learned potential, on a structure that it relaxed and DFT didn't run on (100) PdSbAs surface (P213) finished: oxygen adsorption energy predicted by a machine-learning interatomic potential on a structure optimised by the potential rather than by DFT = 1.28 eV, ML-potential ΔE_ads(OH) on the ML-relaxed, not DFT-relaxed, structure = 0.31 eV, O adsorption energy minus OH adsorption energy from a machine-learned potential (geometry optimised with that potential, not DFT) = 0.97 eV
learned potential, on a structure that it relaxed and DFT didn't run on Mn9Pd10Ge8 (R3m), (10-11) surface, slab: large finished: oxygen adsorption energy predicted by a machine-learning interatomic potential on a structure optimised by the potential rather than by DFT = -0.54 eV
learned potential, on a structure that it relaxed and DFT didn't run on Pd3Pt3Pb2Si (palladium platinum lead silicide) (P-62m), (10-10) surface plane, slab: large finished: oxygen adsorption energy predicted by a machine-learning interatomic potential on a structure optimised by the potential rather than by DFT = 1.82 eV, ML-potential ΔE_ads(OH) on the ML-relaxed, not DFT-relaxed, structure = 0.46 eV, O adsorption energy minus OH adsorption energy from a machine-learned potential (geometry optimised with that potential, not DFT) = 1.36 eV
learned potential, on a structure that it relaxed and DFT didn't run on (001) Ta6Hf20KC24Se4 surface (P2/m) finished: oxygen adsorption energy predicted by a machine-learning interatomic potential on a structure optimised by the potential rather than by DFT = 2.41 eV
learned potential, on a structure that it relaxed and DFT didn't run on Ti4NiBi2 (I4/mcm), (110) surface, slab: large finished: oxygen adsorption energy predicted by a machine-learning interatomic potential on a structure optimised by the potential rather than by DFT = -2.88 eV
learned potential, on a structure that it relaxed and DFT didn't run on Ru3Ga2Sb5 (ruthenium gallium antimonide) (I-43m), (100) surface plane finished: oxygen adsorption energy predicted by a machine-learning interatomic potential on a structure optimised by the potential rather than by DFT = -0.02 eV, sulfur adsorption energy predicted by a machine-learning interatomic potential on a structure optimised by the potential rather than by DFT = -1.66 eV, ΔΔE_ads(O − S) with both relaxation and energies from a machine-learning interatomic potential and no DFT relaxation = 1.64 eV
learned potential, on a structure that it relaxed and DFT didn't run on W-Mo-Ni-Pd compound WMo2Ni3Pd3 (Pmmn), (001) surface plane finished: oxygen adsorption energy predicted by a machine-learning interatomic potential on a structure optimised by the potential rather than by DFT = -0.16 eV